DFT results

CIPS (CuInP2S6) [Cc]; r2SCAN; calculated Eg^dir 1.47 eV
Nb₃ICl₆ [No. 139]; HSE06; calculated Eg^dir 1.04 eV
CsLiCl2 [P4/nmm]; r2SCAN; calculated Eg^dir 6.09 eV
AlOCl [Pmmn]; HSE06; calculated Eg^dir 7.55 eV
CsCuHfBr6 [P1]; r²SCAN+rVV10; calculated Eg^dir 2.66 eV
HgUO4 [Cmmm]; HSE06; calculated Eg^dir 3.71 eV
CaGeCl₄ [No. 13]; HSE06; calculated Eg^dir 4.31 eV
KSi₃P₃ [No. 31]; HSE06; calculated Eg^dir 1.78 eV
Li2SnF6 [P42/mnm]; HSE06; calculated Eg^dir 7.72 eV
lithium indium oxide (Li₄In₂O₅) [No. 65]; HSE06; calculated Eg^dir 4.04 eV
Na₂MoO₄ (sodium molybdate) [No. 15]; r2SCAN; calculated Eg^dir 4.37 eV; vs lab value: Na2MoO4 (Fd-3m): optical gap = 4.57 eV (absorption edge from [F(R)hv]^2 plot, UV-Vis diffuse reflectance)
gallium aluminum selenide (GaAlSe₂) [No. 164]; HSE06+D3; calculated Eg^dir 2.45 eV; volumetric mass density 4.46 g/cm3; formation energy ΔEcp relative to the most competing phases 52 meV atom⁻¹